First-principles data

[transition-state theory on optB88-vdW//r2SCAN+rVV10] non-crystalline HfO2 with 6.7 surface OH groups per square nanometer, reaction O-H* + MoCl5 → O-MoCl4* + HCl at a full inhibitor layer of butylphosphonic acid (bound by BuPO3H2 + OH* → PC4H10O3* + H2O; 3.3 per nm²), less one molecule per cell,, A = 1.19 nm², P = 10 Pa (remark: not checked against measurements; a product has no bond to the surface, and might desorb; from a constrained structure, not a true saddle; one patch of a glass that a learned potential made; with estimated vibrations): log10(k_rev/s⁻¹) at 400 °C = 7.4
[transition-state theory on HSE06-D3(BJ)//r2SCAN+rVV10] non-crystalline Al2O3 with 7.2 surface OH groups per square nanometer, reaction O-H* + Ru(cymene)(chd) → O-Ru(cymene)(chd·H)* (Ru(cymene)(chd) = (1,3-cyclohexadiene)(p-cymene)ruthenium), A = 1.11 nm², P = 10 Pa (remark: r2SCAN+rVV10 missed its lab check on sticking probabilities; a lower path may exist; crowded by its periodic images; one patch of a glass that a learned potential made; the saddle may be that of another motion; the slab has a lower form): log10(k_rev/s⁻¹) at 250 °C = 11.1
[transition-state theory on rev-vdW-DF2//r2SCAN+rVV10] bare TiN(100), reaction MoCl5 → MoCl4* + Cl* at a full inhibitor layer of hexanethiol (bound by HexSH → C6H13S* + ½ H2; 5.6 per nm²), less one molecule per cell,, 1.78 nm² cell, gas at 10 Pa (remark: not checked against measurements; from a constrained structure, not a true saddle; other bonds change too; the inhibitors move aside, over an unknown barrier; the top may be a constrained point on the way into the layer; with estimated vibrations): log10(k_rev/s⁻¹) at 400 °C = -6.8
[transition-state theory on r2SCAN+rVV10] clean Ru(0001), reaction Ru(tmm)(CO)3 → Ru(tmm)(CO)2* + CO* (Ru(tmm)(CO)3 = tricarbonyl(trimethylenemethane)ruthenium) at a full inhibitor layer of trimethoxy(propyl)silane (bound by Si(nPr)(OMe)3 → SiC6H15O3* + ½ H2; 1.9 per nm²), less one molecule per cell,, A = 1.57 nm², P = 10 Pa (remark: not checked against measurements; other bonds change too; with estimated vibrations): log10(k_rev/s⁻¹) at 250 °C = 11.5, log10 of the reaction probability at 250 °C = 0.0
[transition-state theory on optB88-vdW//r2SCAN+rVV10] bare W(110), reaction AcOH → OAc* + H* (by O-H scission; AcOH = acetic acid), 1.13 nm² cell, gas at 10 Pa (remark: r2SCAN+rVV10 missed its lab check on sticking probabilities; with estimated vibrations): log10(k_rev/s⁻¹) at 250 °C = -2.0, log10 of the reaction probability at 250 °C = 0.0
[transition-state theory on r2SCAN+rVV10] clean Mo(110), reaction Ru(tmm)(CO)3 → Ru(tmm)(CO)3* (between the inhibitors; Ru(tmm)(CO)3 = tricarbonyl(trimethylenemethane)ruthenium) at a full inhibitor layer of (dimethylamino)trimethylsilane (bound by SiMe3(NMe2) → SiC5H14N* + ½ H2; 2.0 per nm²), A = 1.54 nm², P = 10 Pa (remark: not checked against measurements; from a constrained structure, not a true saddle; the inhibitors move aside, over an unknown barrier; the top may be a constrained point on the way into the layer; with estimated vibrations): log10(k_rev/s⁻¹) at 250 °C = -35.6, log10 of the reaction probability at 250 °C = -7.5